2H-MoS2 [P63/mmc] was studied in r²SCAN+rVV10, where its ρ_calc equals 4.90 g/cc, its E_compound − E_competing phases equals -259 meV per atom and its cohesive energy (E_coh) equals 5.04 eV/atom. In experiments on MoS2 (P63/mmc), the density is 4.9982 g/cm³ (molybdenite, 299 K, X-ray diffraction) and the cohesive energy is 5.13 eV per atom (heats of formation).
Cd₂I₆Sr [P3̄m1, trigonal] was studied in HSE06+D3, where its net magnetic moment μ equals 0.00 μB/atom.